Computed values

Q: What does r2SCAN+rVV10 give for PdAg15 in P-6m2?
A: The bulk modulus is 117 GPa.

Q: What does r²SCAN give for Pr4Ga2O9 in P21/c?
A: The bulk modulus is 121 GPa.

Task: estimate the r²SCAN result for NaTlCu12Al16Th2O48 in Fm-3.
Answer: bulk modulus 230 GPa

Q: What does r²SCAN give for Pt3In2 in Pnma?
A: The bulk modulus is 161 GPa.

Q: What does r²SCAN give for delafossite SmCuO2?
A: The bulk modulus is 123 GPa.

Task: estimate the r²SCAN result for RhCdSn in Amm2.
Answer: bulk modulus 109 GPa

Q: What does r²SCAN give for NbGe in P213?
A: The bulk modulus is 170 GPa.

Task: estimate the r²SCAN result for In2Ti2Nb2N3 in P-3m1.
Answer: bulk modulus 179 GPa

Task: estimate the r2SCAN+rVV10 result for Zn4In3GaAs4Te4 in P1.
Answer: bulk modulus 56 GPa

Q: What does r²SCAN give for Pt10As3Te17 in Cm?
A: The bulk modulus is 45 GPa.

Task: estimate the r²SCAN result for Hf12Re5Os4Ag5 in Cmmm.
Answer: bulk modulus 186 GPa

Q: What does r2SCAN+rVV10 give for Sr2LaN2 in R-3m?
A: The bulk modulus is 44 GPa.

Experimentally, ZrO2 (Pbca) has a bulk modulus of 220 GPa (high-pressure orthorhombic-I, powder, isothermal, zero-pressure value from 10-25 GPa data, derivative assumed 5, static compression).
Task: estimate the r²SCAN result for antipolar orthorhombic ZrO2.
Answer: bulk modulus 225 GPa

Task: estimate the r2SCAN+D4 result for TaBN in P-3m1.
Answer: bulk modulus 108 GPa

Q: What does r²SCAN give for Ca3P2 in Ia-3?
A: The bulk modulus is 43 GPa.

Q: What does r²SCAN give for InGaSb2 in I-42d?
A: The bulk modulus is 48 GPa.

Q: What does r²SCAN give for β-Mg3As2 in P-3m1?
A: The bulk modulus is 59 GPa.

Task: estimate the r²SCAN result for SrO2·8H2O in P2/c.
Answer: bulk modulus 39 GPa

Task: estimate the r²SCAN result for MoAlSi in Fdd2.
Answer: bulk modulus 190 GPa

Task: estimate the r²SCAN result for Ba6Mg11F34 in P-1.
Answer: bulk modulus 67 GPa

Q: What does r²SCAN give for Hf8N in P2/m?
A: The bulk modulus is 127 GPa.

Task: estimate the r²SCAN result for monoclinic Sr2CaWO6.
Answer: bulk modulus 128 GPa

Q: What does r2SCAN+rVV10 give for KHf20HTe8 in Pm?
A: The bulk modulus is 39 GPa.

Q: What does r²SCAN give for FeV2N3 in P-6m2?
A: The bulk modulus is 270 GPa.